First-principles data

Calculations on tetragonal AgLiO (space group P4/mmm) (pressure: 2.5 GPa) with r²SCAN (remark: doubtful) yield a lowest ω_opt(Γ) (< 0 if imaginary) of 85.90 cm^-1.

With GFN1-xTB (tight binding), we obtain for C5Ge3Si2 (space group Cm) a lowest ω_opt(Γ) (< 0 if imaginary) of 140.3 cm^-1.

With PET-MAD-S 1.6 (machine-learned potential), we obtain for Cs2AgYCl6 (space group P4/mmm) a lowest ω_opt(Γ) (< 0 if imaginary) of 28.59 cm^-1.

Calculations on monoclinic W₃MoSe₇Te (space group Cm) with GFN1-xTB (tight binding) yield a lowest ω_opt(Γ) (< 0 if imaginary) of 30.53 cm^-1.

Calculations on orthorhombic Mg₃HgSTe₃ (space group Pmm2) with PET-OMat-S (machine-learned potential) yield a lowest ω_opt(Γ) (< 0 if imaginary) of 19.08 cm^-1.

Calculations on Pb2SnGe (space group P-4m2) with LDA yield a lowest ω_opt(Γ) (< 0 if imaginary) of 22.65 cm^-1.

Calculations on bismoclite (BiOCl) with PBE+D3(BJ) yield a lowest ω_opt(Γ) (< 0 if imaginary) of 69.65 cm^-1.

With PET-MAD-S 1.6 (machine-learned potential), we obtain for Mg3SeTe2 (space group Imm2) a lowest ω_opt(Γ) (< 0 if imaginary) of 52.30 cm^-1.

Calculations on a freestanding sheet of As₂Te₃ with PBEsol yield a lowest ω_opt(Γ) (< 0 if imaginary) of 37.07 cm^-1.

With PBEsol, we obtain for tetragonal LiBPbO₄ (space group I-4) (fixed LiBGeO₄ cell) a lowest ω_opt(Γ) (< 0 if imaginary) of 139.9 cm^-1, a one-third of the trace of the high-frequency dielectric tensor of 4.545, an orientationally averaged refractive index in the long-wavelength limit of 2.132 and a birefringence (n_e − n_o) of 0.103.

Calculations on orthorhombic ordered Sn₀.₁₂₅Si₀.₃₇₅Ge₀.₅ (space group Pmm2) ((001) in-plane biaxial strain of +2%, no out-of-plane cell relaxation) with GFN1-xTB (tight binding) yield a lowest ω_opt(Γ) (< 0 if imaginary) of 53.77 cm^-1.

With MACE-MPA-0 (machine-learned potential), we obtain for hexagonal Zr₄AlN₃ (space group P6₃/mmc) a lowest ω_opt(Γ) (< 0 if imaginary) of 46.09 cm^-1.

Calculations on HfV3O8 (space group C2/m) with CHGNet 0.3.0 (machine-learned potential) yield a lowest ω_opt(Γ) (< 0 if imaginary) of -126.7 cm^-1.

Calculations on orthorhombic TiTa₂NbO₈ (space group Cmmm) with MACE-MPA-0 (machine-learned potential) yield a lowest ω_opt(Γ) (< 0 if imaginary) of 89.52 cm^-1.

Calculations on L12 NbRu3 (space group Pm-3m) (at 10 GPa) with PBEsol yield a lowest ω_opt(Γ) (< 0 if imaginary) of 156.4 cm^-1.

Calculations on trigonal VSiCSn (space group P3m1) with PET-OMat-S (machine-learned potential) yield a lowest ω_opt(Γ) (< 0 if imaginary) of 79.68 cm^-1.

With PBEsol, we obtain for MgCd2ZnS4 (space group P3m1) (+0.5% biaxial strain in the (0001) plane) a lowest ω_opt(Γ) (< 0 if imaginary) of 33.70 cm^-1, a one-third of the trace of the high-frequency dielectric tensor of 5.597 and an orientationally averaged refractive index in the long-wavelength limit of 2.366.

With PET-OMat-S (machine-learned potential), we obtain for tetragonal KMgSb (space group P4/nmm) (-3% (001) biaxial strain) a lowest ω_opt(Γ) (< 0 if imaginary) of 73.73 cm^-1.

Calculations on monoclinic SrSeS (space group Cc) with MACE-MPA-0 (machine-learned potential) yield a lowest ω_opt(Γ) (< 0 if imaginary) of 47.67 cm^-1.

With r²SCAN, we obtain for rhombohedral ordered Cd₀.₅Hg₀.₅Se (space group R3m) a lowest ω_opt(Γ) (< 0 if imaginary) of 24.39 cm^-1.

With PET-OMAD-S (machine-learned potential), we obtain for tetragonal TeSe (space group P4/mmm) (-2.25% uniaxial strain parallel to [110]) a lowest ω_opt(Γ) (< 0 if imaginary) of 91.08 cm^-1.

With r²SCAN, we obtain for orthorhombic ordered Si₀.₅Sn₀.₅ (space group Imm2) a lowest ω_opt(Γ) (< 0 if imaginary) of 71.81 cm^-1.

With PBE, we obtain for hcp Au (space group P6₃/mmc) (-0.8% (11-20) biaxial strain) a lowest ω_opt(Γ) (< 0 if imaginary) of 37.96 cm^-1.

Calculations on a freestanding sheet of ordered PbS₀.₅Se₀.₅ (uniaxial strain of +1% in the sheet plane, transverse to the shortest primitive vector) with PET-OMat-S (machine-learned potential) yield a lowest ω_opt(Γ) (< 0 if imaginary) of 35.76 cm^-1.